Crystal  Theory  Result
Au3Cu on AlGaN2(0001)  r2SCAN meta-GGA  energy per unit interface area 1.30 J/m^2
InAs0.625P0.375/In0.8125Al0.1875As0.9375P0.0625 on InAs(001)  HSE06 + spin-orbit coupling  conduction band offset E$_{c}$(second layer) − E$_{c}$(first layer) 0.091 eV; valence band offset E$_{v}$(first layer) − E$_{v}$(second layer) -0.023 eV; calculated band gap E$_{g}$ of the first layer 0.558 eV; calculated band gap E$_{g}$ of the second layer 0.625 eV